{"formula": "Al3P2As", "sg": "Imm2", "xc": "PET-MAD-S 1.6+D3(BJ) (machine-learned potential)", "bulk modulus [GPa]": 78}
{"formula": "ordered Sn0.5Ge0.5S2", "sg": "I-4", "case": "(100) in-plane biaxial strain of +1.5%", "xc": "LDA", "lowest optical phonon at the zone centre (negative if imaginary) [cm⁻¹]": 73.90}
{"formula": "Cu4Zn2Al", "sg": "I4/mmm", "xc": "mBEEF", "density of states within about 0.2 eV of the Fermi level [states/eV per atom]": 0.262}
{"formula": "Nb3Rh", "sg": "Pm-3n", "xc": "r²SCAN", "density of states within about 0.4 eV of the Fermi level [states/eV per atom]": 0.820, "shear modulus (Hill average) [GPa]": 93.65, "Young's modulus (Hill average) [GPa]": 245.3, "elastic constant C11 [GPa]": 400.6, "elastic constant C12 [GPa]": 121.5, "elastic constant C44 [GPa]": 71.35}
{"formula": "CN", "sg": "Pnnm", "case": "(010) in-plane biaxial strain of +2.4%", "xc": "PBEsol", "energy relative to the unstrained cell [meV/atom]": 21.05, "mean in-plane stress, positive in tension [GPa]": 22.22}
{"formula": "HfTiNbZn", "sg": "P4mm", "xc": "SevenNet-l3i5 (machine-learned potential)", "remark": "without LO-TO splitting", "top optical phonon [cm⁻¹]": 200}
{"formula": "LiLa2CuO2S2", "sg": "P-4m2", "case": "(100) in-plane biaxial strain of -1.6%", "xc": "PBEsol", "lowest optical phonon at the zone centre (negative if imaginary) [cm⁻¹]": 78.56, "mean electronic relative permittivity": 6.628, "long-wavelength refractive index (mean over directions)": 2.575}
{"formula": "Nb2Ru", "sg": "P-3m1", "case": "under an applied pressure of 8 GPa", "xc": "HSE06", "lowest optical phonon at the zone centre (negative if imaginary) [cm⁻¹]": 191.5}